[r²SCAN] TaNb2MoIr2Pt6 in Pmm2: ΔH_f = -0.64 eV atom⁻¹
[r²SCAN] MoSi62Sb in #160: ΔH_f = 0.06 eV atom⁻¹
[r²SCAN+rVV10] LiMgMnIn14As16 in #42: ΔH_f = -0.37 eV atom⁻¹
[r²SCAN] ZrRh3Ge2 in P63/mmc: ΔH_f = -0.81 eV atom⁻¹
[r²SCAN] ScNb3N6 in C2/m: ΔH_f = -1.21 eV atom⁻¹
[r²SCAN] TiGeO4 in #119: ΔH_f = -2.52 eV atom⁻¹
[r²SCAN] Sm18Si4As17 in #156: ΔH_f = -1.61 eV atom⁻¹
[r²SCAN] Ti9Be4C9 in #166: ΔH_f = -0.83 eV atom⁻¹
[r²SCAN+rVV10] CsZn4Al5Te12 in P1: ΔH_f = -0.64 eV atom⁻¹
[r²SCAN+rVV10] Y2O2Te in P-3m1: ΔH_f = -3.21 eV atom⁻¹
[GGA-PBEsol] Pa4Ge3 in #220: ΔH_f = -0.38 eV atom⁻¹
[r²SCAN+rVV10] CoSbSe in P213: ΔH_f = -0.31 eV atom⁻¹